We ran r²SCAN+rVV10 on Sc-doped polar orthorhombic Hf0.5Zr0.5O2 (Pca2₁) with Sc on 6.25% of cation sites and charge-compensating vacancies on 1.56% of O sites (epitaxially strained to the (001) plane of the polar phase at -3% biaxial strain, in its own lowest-energy orientation, single Hf15Zr15Sc2O63 SQS) (remark: not checked against measurements) and found that its energy relative to the polar Pca21 film is -63.2 meV per formula unit.
When one In atom on free-standing pristine monolayer 1T-ZrS2 is calculated with HSE06+rVV10 on r²SCAN+rVV10 geometries (remark: the same calculation in r2SCAN+rVV10 missed its lab check; may not be converged), the energy relative to the free atom (at the transition state for passing through) is 2.77 eV.
We ran DFT (r2SCAN) on an O atom (bonded to 2 In and 2 Zn; 2.99 Å from the defect) at an O vacancy holding one H (charge +1; as H on metal; the missing O was bonded to 1 In, 1 Ga and 2 Zn; nearest metals Ga at 1.8 Å, Zn at 2.0 Å, Zn at 2.4 Å, In at 2.6 Å and Zn at 3.5 Å) in a-InGaZnO (In:Ga:Zn = 2:1:3) (remark: not checked against measurements; a learned potential made the glass; without the cell's charged background, about 0.2 eV higher per unit of positive charge; with the core hole its sign may differ) and found that its initial-state O 1s binding-energy shift (relative to its element's mean in the defect-free film) is 0.09 eV and its initial-state O 1s binding-energy shift (relative to the same atom without the defect) is 0.24 eV.
We ran ωB97M-V//ωB97X-D3(BJ) on the gas-phase dissociation GeMe2Et⁺ → GeMe2 + C2H5⁺ (remark: not checked against measurements; a structure keeps a stray imaginary mode) and found that its dissociation energy at 0 K is 3.67 eV.
We ran HSE06 on r²SCAN geometries on interstitial Cr at the 90° Shockley partial in Si (Fd-3m) (Burgers vector 1/6⟨112⟩, line along ⟨110⟩, glide plane (111), core structure: glide set, with the double-period reconstruction, one defect per 15.4 Å of line) (remark: the same calculation in r2SCAN missed its lab check) and found that its binding energy to the dislocation (positive if they attract, Fermi level 0.09 eV above the valence band) is 0.50 eV and its binding energy to the dislocation (positive if they attract, Fermi level 0.97 eV above the valence band) is 0.50 eV.
We ran optB88-vdW//rev-vdW-DF2 on N2H4 adsorbed on Ir(111) precovered with 1.9 (MeCp) per nm² (1.61 nm² cell) (remark: the same calculation in rev-vdW-DF2 missed its lab check on clean surfaces; the clean surface's cell may differ in width) and found that its change in adsorption energy from the clean surface (positive if weaker) is 0.39 eV.
When a free-standing (0001) film of 3 cation layers cut from wurtzite (P63mc) AlN (2×2 cell, with 3 × (OH⁻ added on the positive face and H⁺ added on the negative face) per 33 Å² cell) is calculated with one-shot HSE06 on r²SCAN+rVV10 orbitals and geometries (remark: not checked against measurements; sensitive to the arrangement of H; the k-mesh can miss a band edge), the ionisation energy (polarization's positive face) is 5.73 eV, the ionisation energy (polarization's negative face) is 4.89 eV, the electron affinity (polarization's positive face) is 1.73 eV, the electron affinity (polarization's negative face) is 0.89 eV and the calculated band gap (counting any surface states) is 4.00 eV.
When the reaction Si2Cl6 → Si(SiCl3)Cl2* + Cl* at a full inhibitor layer of butanethiol (bound by BuSH → C4H9* + S* + ½ H2; 2.7 per nm²), less one molecule per cell, on pristine W(110) (1.48 nm² supercell, gas pressure 10 Pa) is calculated with transition-state theory on r²SCAN+rVV10 (remark: not checked against measurements; with estimated vibrations), the log10 of the forward rate per site in s⁻¹, ignoring the reverse reaction (400 °C) is 4.1.
When a C_{O} center in α-quartz O2Si (P3_221) (charge 0, C1 symmetry, atom: the defect's C, with 2 Si as neighbours) is calculated with HSE06 at r²SCAN's lattice, the single-atom (Einstein) wavenumber (stiffest axis, with all other atoms held) is 1014 cm-1.
We ran LAK on r²SCAN geometries on an O atom (neighbours Zn at 1.94 Å (which has 3 O), Ga at 1.95 Å (5 O), Zn at 2.01 Å (4 O), Zn at 2.14 Å (3 O); 1.97 Å from the defect) at an O vacancy holding one H (charge 0; as H on metal; the missing O was bonded to 1 Ga and 3 Zn; nearest metals Zn at 1.7 Å, Zn at 2.0 Å, Ga at 2.2 Å, Zn at 2.3 Å and Ga at 3.3 Å) in a-GaZnO (Ga:Zn = 1:1) (remark: not checked against measurements; a learned potential made the glass; this form is never the stable one in HSE06) and found that its isotropic ¹⁷O hyperfine coupling is -81.0 MHz, its principal ¹⁷O hyperfine value (smallest in size) is -67.0 MHz, its principal ¹⁷O hyperfine value (middle in size) is -67.0 MHz and its principal ¹⁷O hyperfine value (largest in size) is -108 MHz.
When an isolated slab with 8 metal-atom layers built from bulk ferroelectric Pca21 HfO2 in the (110) orientation (polarization along c, NH substituted for O on both surfaces, 1 per surface per 36 Å² cell) is calculated with one-shot HSE06 on r²SCAN+rVV10 orbitals and geometries (remark: not checked against measurements; sensitive to the arrangement of H), the change in ionisation energy from the bare film (from the bulk band edge, mean of both faces) is -0.09 eV.
We ran ωB97M-V/SMD//B3LYP-D4 on the first transition state in the aqueous cleavage of the Si-O bond of Si(CH2Cl)(OH)2-OSiH3 (a cluster model of a low-k film or a silane's monolayer) by OH⁻ (3 further explicit waters, etchant at 1 mol/L, associative path; at this point: Si-O forms and H transfer) and found that its Si-O Wiberg bond order (bond to the leaving group) is 0.66, its intrinsic atomic orbital charge on the central Si is 1.79 e, its intrinsic atomic orbital charge on the leaving O is -1.03 e and its Si-O Wiberg bond order (forming bond) is 0.20.